DFT results

| formula | space group | system | theory | result |
|---|---|---|---|---|
| tetragonal CaZn₂Si₂ | I4/mmm | - | DFT (LDA) | D(E) averaged from about 0.2 eV below to about 0.2 eV above EF 0.203 states/eV per atom |
| MgTaN2 | R-3m | - | HSEsol+SOC | D(E) averaged from about 0.2 eV below to about 0.2 eV above EF 0.218 states/eV per atom; average Fermi velocity 7.815 10⁵ m/s |
| tetragonal LaPb₂ | I4₁/amd | - | r²SCAN+rVV10 | D(E) averaged from about 0.2 eV below to about 0.2 eV above EF 0.519 states/eV per atom |
| orthorhombic CoPt₂ | Immm | - | DFT (LDA) | D(E) averaged from about 0.2 eV below to about 0.2 eV above EF 1.131 states/eV per atom; average Fermi velocity 3.467 10⁵ m/s; spin polarisation of the electronic states near the Fermi level -34.74 %; maximum local spin moment 1.858 μ_B |
| rhombohedral Sc₄PdNi₂Cu | R3̄m | +1.5% shear strain between [0001] and [1-100] | r²SCAN+SOC | D(E) averaged from about 0.2 eV below to about 0.2 eV above EF 0.622 states/eV per atom; E(ε) − E(0) 0.570 meV per atom; shear stress τ 0.725 GPa |
| dhcp palladium | - | -0.8% uniaxial strain along [11-20] | DFT-r2SCAN | D(E) averaged from about 0.2 eV below to about 0.2 eV above EF 2.073 states/eV per atom; average Fermi velocity 2.422 10⁵ m/s; E(ε) − E(0) 0.242 meV per atom; uniaxial stress (+ tensile, − compressive) -0.844 GPa |
| tetragonal HfAu₂ | I4/mmm | on the lattice of TiAu2 | SCAN+rVV10 | D(E) averaged from about 0.2 eV below to about 0.2 eV above EF 0.376 states/eV per atom; average Fermi velocity 3.476 10⁵ m/s |
| SrMgIrGa | R3m | - | DFT (LDA) | D(E) averaged from about 0.2 eV below to about 0.2 eV above EF 0.573 states/eV per atom |
| rhombohedral BaSrZnSi | R3m | on the lattice of BaSrZnAl | vdW-DF3-opt2 | D(E) averaged from about 0.2 eV below to about 0.2 eV above EF 0.555 states/eV per atom; average Fermi velocity 2.448 10⁵ m/s |
| CoGaSn | F-43m | - | DFT-PBEsol | D(E) averaged from about 0.2 eV below to about 0.2 eV above EF 0.667 states/eV per atom; average Fermi velocity 6.037 10⁵ m/s; GH 45.71 GPa; isotropic Young's modulus in the Voigt–Reuss–Hill (VRH) scheme 121.8 GPa; elastic stiffness c11 183.1 GPa; elastic stiffness c12 89.79 GPa |
| CaAuPtGe2 | I-4m2 | - | DFT-HSE06 | D(E) averaged from about 0.2 eV below to about 0.2 eV above EF 0.351 states/eV per atom |
| cubic ordered Ti₀.₂₅Zr₀.₇₅ | Pm3̄m | - | N12-SX | D(E) averaged from about 0.2 eV below to about 0.2 eV above EF 1.034 states/eV per atom; average Fermi velocity 5.242 10⁵ m/s |
| tetragonal BaNiZnAl₂ | I4mm | - | rVV10+U | D(E) averaged from about 0.2 eV below to about 0.2 eV above EF 0.753 states/eV per atom |
| hexagonal Ti₂CSi | P6₃/mmc | +1.5% biaxial strain in the (0001) plane, other dimensions held | DFT (LDA) | D(E) averaged from about 0.2 eV below to about 0.2 eV above EF 0.405 states/eV per atom |
| cubic SrCu₂ | Fd3̄m | - | MS-PBEl | D(E) averaged from about 0.2 eV below to about 0.2 eV above EF 0.687 states/eV per atom |
| TaTi2SiC4 | P3m1 | at 4.5 GPa | v2-sregTM | D(E) averaged from about 0.2 eV below to about 0.2 eV above EF 0.457 states/eV per atom |